r2SCAN+rVV10 predicts that AuIn<sub>2</sub>Se<sub>4</sub> (I-4) has an abs. cross section per particle volume (small sphere in water, 400–700 nm) of 6.6 μm²/μm³ and an abs. cross section per particle volume (small sphere in water, 700–1350 nm) of 12 μm²/μm³.
r2SCAN meta-GGA predicts that SrCu<sub>4</sub>Ga<sub>2</sub> (I4/mcm) has an abs. cross section per particle volume (small sphere in water, 400–700 nm) of 25 μm²/μm³ and an abs. cross section per particle volume (small sphere in water, 700–1350 nm) of 4.6 μm²/μm³.
r2SCAN meta-GGA gives Nb<sub>6</sub>MnSn (Pm-3) an abs. cross section per particle volume (small sphere in water, 400–700 nm) of 13 μm²/μm³ and an abs. cross section per particle volume (small sphere in water, 700–1350 nm) of 3.0 μm²/μm³.
r2SCAN meta-GGA predicts that Li<sub>8</sub>PbSn<sub>2</sub> (R-3m) has an abs. cross section per particle volume (small sphere in water, 400–700 nm) of 14 μm²/μm³ and an abs. cross section per particle volume (small sphere in water, 700–1350 nm) of 13 μm²/μm³.
r2SCAN meta-GGA gives Co<sub>3</sub>Be<sub>2</sub>Ge (P-3m1) an abs. cross section per particle volume (small sphere in water, 400–700 nm) of 17 μm²/μm³ and an abs. cross section per particle volume (small sphere in water, 700–1350 nm) of 6.2 μm²/μm³.
r2SCAN meta-GGA predicts that La<sub>2</sub>Ni<sub>3</sub>PdSi<sub>4</sub> (P-4m2) has an abs. cross section per particle volume (small sphere in water, 400–700 nm) of 19 μm²/μm³ and an abs. cross section per particle volume (small sphere in water, 700–1350 nm) of 7.6 μm²/μm³.
r2SCAN meta-GGA gives Zr<sub>3</sub>InN (R-3c) an abs. cross section per particle volume (small sphere in water, 400–700 nm) of 12 μm²/μm³ and an abs. cross section per particle volume (small sphere in water, 700–1350 nm) of 5.6 μm²/μm³.
r2SCAN meta-GGA predicts that RuIrZn<sub>6</sub> (Pmm2) has an abs. cross section per particle volume (small sphere in water, 400–700 nm) of 15 μm²/μm³ and an abs. cross section per particle volume (small sphere in water, 700–1350 nm) of 4.5 μm²/μm³.
r2SCAN meta-GGA gives ZrRhPtIn (F-43m) an abs. cross section per particle volume (small sphere in water, 400–700 nm) of 12 μm²/μm³ and an abs. cross section per particle volume (small sphere in water, 700–1350 nm) of 9.6 μm²/μm³.
r2SCAN meta-GGA predicts that LiIrGe (P4/nmm) has an abs. cross section per particle volume (small sphere in water, 400–700 nm) of 12 μm²/μm³ and an abs. cross section per particle volume (small sphere in water, 700–1350 nm) of 3.3 μm²/μm³.
r2SCAN meta-GGA gives Rh<sub>5</sub>Al<sub>6</sub> (Immm) an abs. cross section per particle volume (small sphere in water, 400–700 nm) of 21 μm²/μm³ and an abs. cross section per particle volume (small sphere in water, 700–1350 nm) of 6.3 μm²/μm³.
r2SCAN meta-GGA predicts that V<sub>6</sub>MoAl (Pm-3) has an abs. cross section per particle volume (small sphere in water, 400–700 nm) of 11 μm²/μm³ and an abs. cross section per particle volume (small sphere in water, 700–1350 nm) of 2.9 μm²/μm³.
r2SCAN meta-GGA gives Hf<sub>4</sub>PtN<sub>2</sub> (Cmcm) an abs. cross section per particle volume (small sphere in water, 400–700 nm) of 19 μm²/μm³ and an abs. cross section per particle volume (small sphere in water, 700–1350 nm) of 5.2 μm²/μm³.
r2SCAN meta-GGA predicts that Y4PdGe3 (Pmm2) has an abs. cross section per particle volume (small sphere in water, 400–700 nm) of 17 μm²/μm³ and an abs. cross section per particle volume (small sphere in water, 700–1350 nm) of 6.6 μm²/μm³.
r2SCAN meta-GGA gives CoNiAs<sub>2</sub> (P-3m1) an abs. cross section per particle volume (small sphere in water, 400–700 nm) of 21 μm²/μm³ and an abs. cross section per particle volume (small sphere in water, 700–1350 nm) of 5.4 μm²/μm³.
r2SCAN meta-GGA gives Sr<sub>2</sub>Ag<sub>5</sub>In<sub>4</sub> (Fmmm) an abs. cross section per particle volume (small sphere in water, 400–700 nm) of 19 μm²/μm³ and an abs. cross section per particle volume (small sphere in water, 700–1350 nm) of 4.6 μm²/μm³.
r2SCAN meta-GGA gives Ti<sub>5</sub>Si (P-62m) an abs. cross section per particle volume (small sphere in water, 400–700 nm) of 12 μm²/μm³ and an abs. cross section per particle volume (small sphere in water, 700–1350 nm) of 4.0 μm²/μm³.
r2SCAN meta-GGA predicts that TiSn<sub>2</sub> (Fddd) has an abs. cross section per particle volume (small sphere in water, 400–700 nm) of 14 μm²/μm³ and an abs. cross section per particle volume (small sphere in water, 700–1350 nm) of 5.0 μm²/μm³.
r2SCAN meta-GGA gives ordered CaMgGe<sub>0.5</sub>Si<sub>0.5</sub> (P-6m2) an abs. cross section per particle volume (small sphere in water, 400–700 nm) of 13 μm²/μm³ and an abs. cross section per particle volume (small sphere in water, 700–1350 nm) of 0.94 μm²/μm³.
r2SCAN meta-GGA predicts that HfMnFe (Imma) has an abs. cross section per particle volume (small sphere in water, 400–700 nm) of 12 μm²/μm³ and an abs. cross section per particle volume (small sphere in water, 700–1350 nm) of 4.5 μm²/μm³.
r2SCAN meta-GGA gives YRh2GaGe (I4mm) an abs. cross section per particle volume (small sphere in water, 400–700 nm) of 21 μm²/μm³ and an abs. cross section per particle volume (small sphere in water, 700–1350 nm) of 5.8 μm²/μm³.
r2SCAN meta-GGA gives Nb<sub>3</sub>V<sub>2</sub>B<sub>6</sub> (Cmmm) an abs. cross section per particle volume (small sphere in water, 400–700 nm) of 13 μm²/μm³ and an abs. cross section per particle volume (small sphere in water, 700–1350 nm) of 4.9 μm²/μm³.
r2SCAN meta-GGA predicts that Zr2GaP (P21/m) has an abs. cross section per particle volume (small sphere in water, 400–700 nm) of 15 μm²/μm³ and an abs. cross section per particle volume (small sphere in water, 700–1350 nm) of 5.2 μm²/μm³.
r2SCAN+rVV10 gives In<sub>5</sub>Te<sub>6</sub> (C2/m) an abs. cross section per particle volume (small sphere in water, 400–700 nm) of 11 μm²/μm³ and an abs. cross section per particle volume (small sphere in water, 700–1350 nm) of 11 μm²/μm³.